Calculations on a defect pair of substitutional carbon on the oxygen site and substitutional chlorine on the oxygen site (CO–ClO) in monoclinic ZrO2 (charge 0, spin 1/2, on the O site with 4 Zr at a mean 2.21 Å and the O site with 3 Zr at a mean 2.09 Å, about C1 symmetry, nucleus: Zr with 5 O at 2.06 to 2.26 Å, 1 C at 2.31 Å and 1 Cl at 2.43 Å, 2.31 Å from the atom with the most spin) with PBEsol on HSE06 geometries (remark: this charge is never the stable one) yield a CQ(⁹¹Zr) of -24.0 MHz and an atomic spin population (Voronoi partitioning) of 0.034 electrons.